Simulation summary

We ran optB86b-vdW on r²SCAN geometries on an interstitial Os atom (Os(i)) in titanium disilicide [Cmcm] (remark: not checked against measurements) and found that its solution energy of Os relative to bulk Os is 1.69 eV.
We ran PBEsol on r²SCAN geometries on Bi on Si's site in NiSi2 [Fm-3m] (rich limits set by the pure elements or spontaneous vacancies, ignoring other compounds) (remark: not checked against measurements) and found that its dissolution energy of Bi from bulk Bi (Ni-rich) is 2.28 eV and its dissolution energy of Bi from bulk Bi (Si-rich) is 2.95 eV.
When Ni on N's site in Ta4N5 [I4/m] (the lowest of the inequivalent sites) is calculated with optB86b-vdW on r²SCAN geometries (remark: not checked against measurements), the dissolution energy of Ni with bulk Ni and N2 as reference states is 3.12 eV.
We ran PBEsol on rescaled r²SCAN geometries on Cl bound to a monovacancy in gold [Fm-3m] (Cl coordinated by 12 Au, vacancy formation energy included, Cl from HCl releasing H2) (remark: not checked against measurements) and found that its dissolution energy neglecting zero-point vibrations is 2.07 eV and its solution energy E_sol with r²SCAN ZPE is 2.05 eV.
When an extra Ge atom in organosilicate glass (SiCOH) with one methyl group to each Si (charge state q = +2, electron chemical potential at midgap, average over the cells' most stable sites) is calculated with r²SCAN+rVV10 on r²SCAN geometries (remark: not checked against measurements; the glass is a bond-switching model), the solution energy relative to bulk Ge is 4.74 eV and the incorporation energy relative to an isolated Ge atom is 0.69 eV.
We ran PBEsol on r²SCAN geometries on an added Ag atom in a-SiN:H (H content 20 at.%) (charge state q = +1, electron chemical potential at midgap, average over the cells' most stable sites) (remark: not checked against measurements; the glass is a bond-switching model; the glass settled further in some cells; the guest binds to a flaw of the glass in some cells) and found that its solution energy relative to bulk Ag is 1.66 eV and its incorporation energy relative to an isolated Ag atom is -1.42 eV.
When a Ga atom occupying a Nb lattice site (Ga(Nb)) in niobium trialuminide [I4/mmm] is calculated with DFT-r2SCAN (remark: not checked against measurements), the solution energy of Ga relative to bulk Ga and bulk Nb is 3.80 eV.
We ran optB86b-vdW on r²SCAN geometries on a Ga atom occupying a N lattice site (Ga(N)) in TaTiN2 [I41/amd] (alloy with an ordered atomic arrangement) (remark: not checked against measurements) and found that its dissolution energy of Ga with bulk Ga and N2 as reference states is 6.96 eV.
When a Mn atom occupying a Zr lattice site (Mn(Zr)) in zirconium(IV) carbide [Fm-3m] is calculated with RPBE on r²SCAN geometries (remark: not checked against measurements), the solution energy of Mn relative to bulk Mn and bulk Zr is 3.59 eV.
We ran RPBE on r²SCAN geometries on Sc on Ti's site in TiC [Fm-3m] (remark: not checked against measurements) and found that its solution energy of Sc relative to bulk Sc and bulk Ti is 1.28 eV.
When W_i in amorphous GeS2 (charge state q = +4, electron chemical potential at midgap, average over the cells' most stable sites) is calculated with r²SCAN+rVV10 on r²SCAN geometries (remark: not checked against measurements; a learned potential made the glass; the guest binds to a flaw of the glass in some cells), the solution energy relative to bulk W is 4.20 eV and the incorporation energy relative to an isolated W atom is -4.16 eV.
When an interstitial Ga atom (Ga(i)) in moly disilicide [I4/mmm] is calculated with DFT-r2SCAN (remark: not checked against measurements; may not be converged with the cell's size; it pushes an atom of Si off its site), the solution energy of Ga relative to bulk Ga is 5.46 eV.
When interstitial Cl in TiB2 [P6/mmm] (most stable site, Cl next to 1 B and 3 Ti, Cl taken from Cl2 gas) is calculated with DFT-r2SCAN (remark: not checked against measurements), the dissolution energy neglecting zero-point vibrations is 12.04 eV and the dissolution energy including zero-point vibrational energy is 12.12 eV.
When an Ir atom occupying a Ni lattice site (Ir(Ni)) in nickel monoaluminide [Pm-3m] is calculated with DFT-r2SCAN (remark: not checked against measurements), the solution energy of Ir relative to bulk Ir and bulk Ni is -0.52 eV.
We ran r²SCAN+rVV10 on r²SCAN geometries on a single Ni impurity atom in glassy SiO2 with 1 OH group to 6 Si (charge state q = 0, lowest-energy site per supercell, averaged over supercells) (remark: not checked against measurements; the glass is a bond-switching model; the glass settled further in some cells) and found that its solution energy relative to bulk Ni is 2.20 eV and its incorporation energy relative to an isolated Ni atom is -2.64 eV.
We ran PBE0-D3(BJ) on r²SCAN+rVV10 geometries on one NO molecule in a-TiSi2O6 (most stable site in a single supercell, center 2.93 Å from the nearest unperturbed host atom, shortest guest–host distance d(N–Ti) = 2.46 Å) (remark: not checked against measurements; a learned potential made the glass; the search can miss sites where the gas takes an electron or reacts) and found that its solution energy (relative to the free gas, negative if bound) is -0.43 eV.
When Cr_i in amorphous Si3N4 (charge state q = +1, electron chemical potential at midgap, average over the cells' most stable sites) is calculated with PBEsol on r²SCAN geometries (remark: not checked against measurements; a learned potential made the glass; the guest binds to a flaw of the glass in some cells; the glass settled further in some cells; this method may prefer other sites), the solution energy relative to bulk Cr is 1.55 eV and the incorporation energy relative to an isolated Cr atom is -3.19 eV.
We ran HSE06 on r²SCAN geometries on an extra Sn atom in hydrogenated amorphous silicon carbonitride (SiCN:H) with 21% H (charge 0, mean over cells' lowest sites) (remark: not checked against measurements; the glass is a bond-switching model; the guest binds to a flaw of the glass in some cells; the glass settled further in some cells) and found that its incorporation energy relative to an isolated Sn atom is -2.04 eV.
We ran RPBE on r²SCAN geometries on an interstitial Re atom (Re(i)) in ruthenium monosilicide [Pm-3m] (remark: not checked against measurements; it pushes an atom of Ru off its site) and found that its solution energy of Re relative to bulk Re is 7.17 eV.
When a Sn atom occupying an Al lattice site (Sn(Al)) in AlTi2N [P63/mmc] is calculated with PBEsol on r²SCAN geometries (remark: not checked against measurements), the solution energy of Sn relative to bulk Sn and bulk Al is -0.06 eV.
We ran PBEsol on r²SCAN geometries on a Cd atom occupying a N lattice site (Cd(N)) in titanium(III) nitride [Fm-3m] (remark: not checked against measurements) and found that its dissolution energy of Cd with bulk Cd and N2 as reference states is 10.06 eV.
When an interstitial Si atom (Si(i)) in hafnium(IV) carbide [Fm-3m] is calculated with DFT-r2SCAN (remark: not checked against measurements), the solution energy of Si relative to bulk Si is 5.62 eV.
We ran HSE06 on r²SCAN geometries on Sn_i in amorphous ZrO2 (charge state q = +2, electron chemical potential at midgap, average over the cells' most stable sites) (remark: not checked against measurements; a learned potential made the glass) and found that its incorporation energy relative to an isolated Sn atom is -3.20 eV.
We ran HSE06 on r²SCAN geometries on Mo_i in amorphous Ta3N5 (charge state q = +6, electron chemical potential at midgap, average over the cells' most stable sites) (remark: not checked against measurements; a learned potential made the glass) and found that its incorporation energy relative to an isolated Mo atom is -8.71 eV.
We ran DFT-r2SCAN on Mn on a lattice site (Mn(W)) in wolfram [Pm-3n] (lowest-energy inequivalent site) (remark: not checked against measurements) and found that its solution energy of Mn relative to bulk Mn is 0.40 eV.
When interstitial Cr in Ti2N [P42/mnm] is calculated with optB86b-vdW on r²SCAN geometries (remark: not checked against measurements), the solution energy of Cr relative to bulk Cr is 4.28 eV.
We ran r²SCAN+rVV10 on one HF molecule in a-As2Se3 (most stable site in a single supercell, center 2.72 Å from the nearest unperturbed host atom, shortest guest–host distance d(H–Se) = 2.17 Å) (remark: not checked against measurements; a learned potential made the glass) and found that its solution energy (relative to the free gas, negative if bound) is -0.50 eV and its zero-point energy correction to the solution energy is 0.05 eV.
When Ge_i in amorphous Si4O5N2 (charge state q = 0, lowest-energy site per supercell, averaged over supercells) is calculated with DFT-r2SCAN (remark: not checked against measurements; a learned potential made the glass), the solution energy relative to bulk Ge is 1.31 eV and the incorporation energy relative to an isolated Ge atom is -2.56 eV.
We ran DFT-r2SCAN on Ga_i in amorphous Pd80Si20 (initially placed in the largest voids and relaxed, averaged over sites) (remark: not checked against measurements; a learned potential made the glass) and found that its solution energy relative to bulk Ga is -0.92 eV.
When Zn on Nb's site in Nb [Im-3m] is calculated with DFT-r2SCAN (remark: not checked against measurements), the solution energy of Zn relative to bulk Zn is -0.04 eV.
We ran HSE06 on r²SCAN geometries on Ag_i in amorphous HfO2 (charge state q = 0, lowest-energy site per supercell, averaged over supercells) (remark: not checked against measurements; a learned potential made the glass; an electronic state is unsure; the glass settled further in some cells) and found that its incorporation energy relative to an isolated Ag atom is 0.26 eV.
When Ru_i in amorphous ZnSnO3 (charge state q = +4, electron chemical potential at midgap, average over the cells' most stable sites) is calculated with HSE06 on r²SCAN geometries (remark: not checked against measurements; a learned potential made the glass; charge or spin leaves the guest in some cells; an electronic state is unsure; this method may prefer other sites), the incorporation energy relative to an isolated Ru atom is -6.94 eV.